Calculated properties

With r2SCAN+rVV10, we obtain for one H2 molecule on free-standing graphene with a six-atom hole (one ring) (at its physisorption site) (remark: the molecule can also react with the sheet) a distance of its centre of mass from the sheet's mid-plane of 2.30 Å, a lateral distance of its centre of mass from the defect's centre of 0.55 Å, an acute angle between the molecule's axis and the sheet's normal of 8 degrees, a Bader charge of the molecule of -0.01 e, a shortest distance from the molecule's H to the sheet's C of 3.09 Å and a H-H bond length in the molecule of 0.744 Å.